First-principles data

GeBiSbTe4, 2D sheet
functional: MS2
remark: doubtful
valence band maximum below the vacuum level: 4.8 eV

Zr2LuYO7 (Imma)
functional: DFT (PBEsol)
lowest zone-centre optic mode frequency (negative when imaginary): -30.37 cm⁻¹

beta-germanium nitride, -1.5% biaxial strain in the (0001) plane
functional: DFT (PBE)
strain perpendicular to the (0001) plane: 0.756 %

tin monoxide (SnO), 2D sheet
functional: DFT (PBE)
electron affinity (EA): 2.3 eV

In2Y3N5 (R-3m)
functional: PET-OMat-S (machine-learned potential)
Hill shear modulus: 94.32 GPa
Young's modulus E in the Hill approximation: 234.5 GPa
C11: 294.2 GPa
C12: 89.68 GPa
C13: 77.33 GPa
C33: 292.4 GPa

Hf2LaKO6 (Amm2)
functional: HSE06@PBE
calculated min. direct gap: 5.766 eV

ordered In0.75Ga0.25N (P3m1)
functional: GFN1-xTB (tight binding)
energy relative to the Pm phase: 14.50 meV per atom

rock-salt PbSe (Fm-3m), started as Pnma
functional: revPBE
remark: doubtful: it includes the strain energy of another functional's geometry
total energy with respect to the NaCl-type structure: 2.48 meV per atom

BiScO3 (Cm)
functional: DFT (PBE)
mean first-shell distance at the Bi site: 2.372 Å

Sn2CaPbO6 (P4/mmm), at 12 GPa
functional: DFT (PBE)
cell volume per atom: 13 Å³ per atom

WGe2SiO8 (Immm), -1.2% biaxial strain in the (001) plane
functional: PET-MAD-S 1.6 (machine-learned potential)
E_strained − E_unstrained: 5.841 meV per atom
half-trace of the in-plane stress tensor (compression negative): -8.544 GPa

klockmannite copper(II) selenide, +2.4% uniaxial strain along [0001], other dimensions held
functional: DFT (PBEsol)
mean density of states in a window of roughly ±0.4 eV centred on EF: 0.328 states/eV per atom
E_strained − E_unstrained: 4.491 meV per atom
uniaxial stress σ (positive in tension): 3.083 GPa